According to DFT (r2SCAN), tetragonal Ca2 N2 Rh1 in I4/mmm has an enthalpy of formation of -0.7 eV/atom.
According to DFT (PBEsol), monoclinic O11 Sc2 Ti4 in C2/m has an enthalpy of formation of -3.2 eV/atom.
According to DFT (r2SCAN), Al6P2As3Sb in P-4m2 has an enthalpy of formation of -0.6 eV/atom.
At the DFT (r2SCAN) level, rhombohedral Ag1 Ca2 Pt3 in R-3m shows an enthalpy of formation of -0.8 eV/atom.
According to SCAN, W2IrPt in Cmmm (remark: doubtful: it includes the strain energy of another functional's geometry) has an enthalpy of formation of -0.3 eV/atom.
According to rMS-RPBEl, monoclinic Pt2 S2 Sn1 Te4 in C2/m (remark: doubtful: it includes the strain energy of another functional's geometry) has an enthalpy of formation of -0.3 eV/atom.
According to r2SCAN+D3(BJ), CuAgBr2Cl2 in C2 (remark: not the ground state; doubtful) has an enthalpy of formation of -0.6 eV/atom.
At the hybrid DFT (HSE06) level, tetragonal Br1 H2 I1 Sr2 in P4mm shows an enthalpy of formation of -1.4 eV/atom.
According to SCAN+rVV10, tetragonal In1 Mg2 Rh4 Zr1 in P4/mmm has an enthalpy of formation of -0.8 eV/atom.
At the r2SCAN+rVV10 level, wurtzite gallium antimonide in P63mc (remark: doubtful: it includes the strain energy of another functional's geometry) shows an enthalpy of formation of -0.2 eV/atom. Experiment gives GaSb (F-43m) a formation enthalpy of -41.8 kJ/mol (298 K).
At the vdW-DF3-opt2 level, tetragonal Mg2 Sr1 Y1 in P4/mmm shows an enthalpy of formation of -0.1 eV/atom.
According to DFT (PBEsol), trigonal Pd2 Sn3 in P-3m1 has an enthalpy of formation of -0.4 eV/atom.
At the MACE-MPA-0 (machine-learned potential) level, triclinic As1 Fe2 P1 Te2 in P-1 shows an enthalpy of formation of -0.3 eV/atom.
At the hybrid DFT (HSE06) level, tetragonal Ti4 W1 in I4/m shows an enthalpy of formation of 0.1 eV/atom.
At the vdW-DF2 level, Ag2Ir5 in I4/mmm (remark: doubtful: it includes the strain energy of another functional's geometry) shows an enthalpy of formation of 0.3 eV/atom.
At the DFT (r2SCAN) level, tetragonal Ga1 Hf1 Ta1 in P4/nmm shows an enthalpy of formation of -0.4 eV/atom.
According to DFT (r2SCAN), tetragonal Ge1 O4 Pb1 in P-421m has an enthalpy of formation of -1.3 eV/atom.
According to AM05, Na2SnZrSeS3 in Pm has an enthalpy of formation of -1.1 eV/atom.
At the DFT-LDA level, PdAuZn in Cm shows an enthalpy of formation of -0.4 eV/atom.
At the DFT (r2SCAN) level, Mg4AuGa in I422 shows an enthalpy of formation of -0.3 eV/atom.
At the SevenNet-l3i5 (machine-learned potential) level, monoclinic Mg1 Rb2 Se4 Zn2 in C2/m shows an enthalpy of formation of -1.0 eV/atom.
At the AM05 level, tetragonal Fe2 Ni1 W1 in I4/mmm shows an enthalpy of formation of 0.0 eV/atom.
At the hybrid DFT (HSE06) level, rhombohedral C1 Hf2 S1 in R3m (remark: doubtful: it includes the strain energy of another functional's geometry) shows an enthalpy of formation of -1.5 eV/atom.
At the AM05 level, tetragonal Pd1 Rh1 Ti4 in P4/mmm shows an enthalpy of formation of -0.5 eV/atom.